Calculated properties

compound  symmetry  theory  result
ordered BaSn0.75Ge0.25O3  P1, #1  DFT-r2SCAN  mean distance from Sn to its 4 nearest neighbours 2.017 Å
ordered Sn0.2Ge0.4Si0.4  P1, #1  DFT-r2SCAN  mean distance from Sn to its 4 nearest neighbours 2.585 Å
ordered ZnSnAs0.5Sb1.5  C2, #5  DFT-r2SCAN  mean distance from Sn to its 4 nearest neighbours 2.785 Å
ordered Sn0.25Ge0.25Si0.5O2  P1, #1  DFT-r2SCAN  mean distance from Sn to its 4 nearest neighbours 1.945 Å
ordered MgYRh2Sn1.5Si0.5  Cm, #8  DFT-r2SCAN  mean distance from Sn to its 4 nearest neighbours 2.681 Å; mean distance from Si to its 4 nearest neighbours 2.454 Å
ordered Sn1.25Ge0.25Si1.5C  Fmm2, #42  DFT-r2SCAN  mean distance from Sn to its 4 nearest neighbours 2.418 Å
ordered Sn0.75Ge0.25SeS  P1, #1  r2SCAN+D3(BJ)  mean distance from Sn to its 4 nearest neighbours 2.491 Å